Calculated properties

Formula & Symmetry & Case & Functional & G (small strain) [GPa] \\
\hline
iron (Fe) & Im$\bar{3}$m & pure shear stress on the (001) plane in the [100] direction & PBEsol & 134 \\